First-principles data

IrCu2Al (space group Cmmm) by DFT-PBE -> density 10.76 g/cm³, mean distance to the nearest neighbour 2.555 Å, lattice constant a 5.110 Å, lattice constant b 7.354 Å, lattice constant c 2.843 Å, mean distance from the Ir site to its 12 nearest neighbours 2.668 Å
KGeI3 (space group Pm-3m) by DFT (r2SCAN) -> density 3.961 g/cm³, mean distance to the nearest neighbour 3.200 Å, lattice constant a 5.910 Å, mean distance from the K site to its 12 nearest neighbours 4.179 Å
cubic rhenium ruthenium silicide ReRu2Si (space group Fm-3m, no. 225) by DFT-PBEsol -> density 12.78 g/cm³, mean distance to the nearest neighbour 2.600 Å, lattice constant a 6.004 Å, mean distance from the Re site to its 8 nearest neighbours 2.600 Å
orthorhombic hafnium vanadium oxide Hf11VO24 (space group Pmm2, no. 25) by DFT-PBE -> density 9.777 g/cm³, mean distance to the nearest neighbour 2.026 Å, lattice constant a 7.236 Å, lattice constant b 10.69 Å, lattice constant c 5.266 Å, mean distance from the Hf site to its first shell of neighbours 2.201 Å
hexagonal close-packed zinc by DFT-PBEsol -> density 7.645 g/cm³, mean distance to the nearest neighbour 2.608 Å, lattice constant a 2.608 Å, lattice constant c 4.822 Å, mean distance from the Zn site to its 12 nearest neighbours 2.725 Å [experiment: density = 7.133 g/cm³ (at STP), a = 2.67 Å (hP2)]
cubic silicon nitride, biaxial ε∥ = -0.5%, (001) plane by DFT-PBEsol -> density 4.045 g/cm³, mean distance to the nearest neighbour 1.800 Å, shortest distance from Si to its first shell of neighbours 1.771 Å, longest distance from Si to its first shell of neighbours 1.883 Å, strain normal to the (001) plane 0.357 % [experiment: unstrained Si3N4 (γ, spinel, Fd-3m): density = 4.03 g/cm³]
B2 AlIr by DFT-PBEsol -> density 13.60 g/cm³, mean distance to the nearest neighbour 2.590 Å, lattice constant a 2.991 Å, mean distance from the Ir site to its 8 nearest neighbours 2.590 Å [experiment: density = 13.709 g/cm³ (X-ray), a = 2.977 Å (B2)]
monoclinic molybdenum tungsten silicide MoW3Si8 (space group C2/m, no. 12) by DFT-PBE -> density 8.837 g/cm³, mean distance to the nearest neighbour 2.608 Å, lattice constant a 8.504 Å, lattice constant b 3.227 Å, lattice constant c 12.48 Å, β of the conventional cell 106.8 °
trigonal WVSe2S2 (space group P3m1, no. 156) by rev-vdW-DF2 -> density 6.766 g/cm³, mean distance to the nearest neighbour 2.430 Å, lattice constant a 3.248 Å, lattice constant c 12.27 Å, mean distance from the W site to its 6 nearest neighbours 2.496 Å
trigonal Sc2Ge2S5 (space group P-3m1, no. 164) by rev-vdW-DF2 -> density 3.530 g/cm³, mean distance to the nearest neighbour 2.597 Å, lattice constant a 3.761 Å, lattice constant c 15.19 Å, mean distance from the S site to its first shell of neighbours 2.655 Å
tetragonal niobium arsenide Nb5As4 (space group I4/m, no. 87) by DFT-PBE -> density 7.462 g/cm³, mean distance to the nearest neighbour 2.672 Å, lattice constant a 9.939 Å, lattice constant c 3.443 Å, mean distance from the Nb site to its first shell of neighbours 2.779 Å
trigonal MoSnSSe3 (space group P3m1, no. 156) by PBE+D3(BJ) -> density 6.238 g/cm³, mean distance to the nearest neighbour 2.602 Å, lattice constant a 3.450 Å, mean distance from the Sn site to its 6 nearest neighbours 2.702 Å
bcc cobalt by DFT-PBE -> density 8.836 g/cm³, mean distance to the nearest neighbour 2.432 Å, lattice constant a 2.808 Å, mean distance from the Co site to its 8 nearest neighbours 2.432 Å [experiment: a = 2.82 Å (bcc); Co (α, hcp, P63/mmc): density = 8.9 g/cm³ (293 K)]
orthorhombic hafnia (HfO2) (space group Pbcn, no. 60) by DFT (r2SCAN) -> density 9.508 g/cm³, mean distance to the nearest neighbour 2.036 Å, lattice constant a 4.903 Å, lattice constant b 5.742 Å, lattice constant c 5.223 Å, mean distance from the Hf site to its 6 nearest neighbours 2.095 Å [experiment: HfO2 (tetragonal, P42/nmc): density = 10.1 g/cm³]
simple cubic bismuth (space group Pm-3m, no. 221) by DFT-PBE -> density 9.877 g/cm³, mean distance to the nearest neighbour 3.275 Å, lattice constant a 3.275 Å, mean distance from the Bi site to its 6 nearest neighbours 3.275 Å [experiment: Bi (native bismuth, R-3m): density = 9.8 g/cm³]
cubic rubidium sodium platinum iodide RbNaPtI6 (space group F-43m, no. 216) by DFT-PBEsol -> density 5.267 g/cm³, mean distance to the nearest neighbour 2.939 Å, lattice constant a 11.03 Å, mean distance from the Na site to its 12 nearest neighbours 3.902 Å
InNbC2 (space group P3m1), P3m1 order with 25% unlike pairs by DFT-PBEsol -> density 6.471 g/cm³, mean distance to the nearest neighbour 2.096 Å, lattice constant a 3.624 Å, lattice constant c 20.92 Å
IrPtNi2Si4 (space group Pm) by DFT-PBEsol -> density 9.645 g/cm³, mean distance to the nearest neighbour 2.335 Å, lattice constant a 5.236 Å, lattice constant b 3.449 Å, lattice constant c 5.882 Å, β of the conventional cell 90.18 °
rhombohedral Zn7SeTe6 (space group R-3m, no. 166) by DFT-PBE -> density 6.622 g/cm³, mean distance to the nearest neighbour 2.835 Å, lattice constant a 4.017 Å, lattice constant c 70.09 Å, mean distance from the Zn site to its 6 nearest neighbours 2.858 Å
zincblende boron phosphide by DFT-PBE -> density 2.954 g/cm³, mean distance to the nearest neighbour 1.969 Å, lattice constant a 4.546 Å, mean distance from the B site to its 4 nearest neighbours 1.969 Å [experiment: density = 2.97 g/cm³ (cubic), a = 4.54 Å (300 K)]
rhombohedral ZnCaC2O6 (space group R-3, no. 148) by DFT (r2SCAN) -> density 3.479 g/cm³, mean distance to the nearest neighbour 1.480 Å, lattice constant a 4.826 Å, lattice constant c 16.01 Å, mean distance from the Ca site to its 6 nearest neighbours 2.370 Å [experiment: density = 3.45 g/cm³ (minrecordite, given as specific gravity), a = 4.818, c = 16.029 Å (minrecordite)]
tetragonal intermetallic MnFePtPd (space group P4mm, no. 99) by DFT-PBEsol (remark: not the ground state) -> density 12.35 g/cm³, mean distance to the nearest neighbour 2.657 Å, lattice constant a 2.756 Å, lattice constant c 7.300 Å, mean distance from the Pd site to its 12 nearest neighbours 2.698 Å
trigonal hafnium molybdenum nitride HfMoN (space group P3m1, no. 156) by DFT-PBEsol -> density 11.85 g/cm³, mean distance to the nearest neighbour 2.145 Å, lattice constant a 3.130 Å, lattice constant c 4.766 Å, mean distance from the N site to its 6 nearest neighbours 2.158 Å
cubic copper(I) oxide (Cu2O) (space group Pn-3m, no. 224), biaxial ε∥ = +2.4%, (001) plane by DFT-PBEsol -> density 6.176 g/cm³, mean distance to the nearest neighbour 1.844 Å, shortest distance from Cu to its first shell of neighbours 1.844 Å, longest distance from Cu to its first shell of neighbours 1.844 Å, strain normal to the (001) plane -4.314 % [experiment: unstrained Cu2O (cubic, Pn-3m): density = 6 g/cm³ (298 K)]
orthorhombic B2AlP3 (space group Imm2, no. 44) by DFT-PBEsol -> density 2.767 g/cm³, mean distance to the nearest neighbour 2.033 Å, lattice constant a 3.368 Å, lattice constant b 10.25 Å, lattice constant c 4.919 Å, mean distance from the P site to its first shell of neighbours 2.000 Å
trigonal tantalum niobium carbide TaNbC (space group P3m1, no. 156), ordering with P3m1 symmetry, 10% of pairs unlike by DFT-PBE -> density 11.27 g/cm³, mean distance to the nearest neighbour 2.195 Å, lattice constant a 3.127 Å, lattice constant c 24.88 Å
hexagonal Nb4Sb2O (space group P-6m2, no. 187) by DFT-PBEsol -> density 8.197 g/cm³, mean distance to the nearest neighbour 2.386 Å, lattice constant a 3.486 Å, lattice constant c 12.15 Å, mean distance from the Sb site to its 6 nearest neighbours 2.823 Å
trigonal intermetallic RhPt3Al6 (space group P3m1, no. 156) by DFT-PBEsol -> density 8.995 g/cm³, mean distance to the nearest neighbour 2.509 Å, lattice constant a 4.178 Å, lattice constant c 10.38 Å, mean distance from the Rh site to its 11 nearest neighbours 2.660 Å
rhombohedral gallium aluminum oxide GaAlO3 (space group R32, no. 155) by DFT-PBE -> density 5.101 g/cm³, mean distance to the nearest neighbour 1.914 Å, lattice constant a 4.941 Å, lattice constant c 13.37 Å, mean distance from the Ga site to its 6 nearest neighbours 2.023 Å
orthorhombic ZrLuNO2 (space group Pmma, no. 51) by DFT (r2SCAN) -> density 7.495 g/cm³, mean distance to the nearest neighbour 2.084 Å, lattice constant a 5.972 Å, lattice constant b 3.836 Å, lattice constant c 6.039 Å, mean distance from the Lu site to its first shell of neighbours 2.123 Å
orthorhombic antimony(V) oxide (Sb2O5) (space group Cmcm, no. 63) by PBE+D3(BJ) -> density 5.482 g/cm³, mean distance to the nearest neighbour 1.990 Å, lattice constant a 3.976 Å, lattice constant b 10.15 Å, lattice constant c 9.716 Å, mean distance from the Sb site to its 5 nearest neighbours 2.010 Å [experiment: Sb2O5 (C2/c): density = 6.7 g/cm³]
trigonal Pb2CGe (space group P3m1, no. 156) by DFT-PBEsol -> density 8.491 g/cm³, mean distance to the nearest neighbour 2.428 Å, lattice constant a 4.044 Å, lattice constant c 27.57 Å, mean distance from the Pb site to its first shell of neighbours 2.439 Å